DFT results

Crystal, Space group, System, Method, Result
BiPb2ScO6, P21/c, -, DFT (PBEsol), hole mass (harmonic mean over directions) 2.167 m_e; shear modulus (Hill average) 59.41 GPa; Young's modulus (Hill average) 156.3 GPa; Poisson's ratio (Hill average) 0.316; longitudinal speed of sound in a polycrystal 4.923 km/s
Mg5STe2Se2, Cm, -, DFT (PBEsol), hole mass (harmonic mean over directions) 0.615 m_e; energy of mixing from Mg5SSe4 and Mg5STe4 in the Imm2 structure 8.481 meV/atom
Pb3CdSSe3, Imm2, "sheet, 2 layers", optB88-vdW, hole mass (harmonic mean over directions) 0.224 m_e
ZrHf2S2Se4, C2/m, -, vdW-DF-C09, hole mass (harmonic mean over directions) 0.271 m_e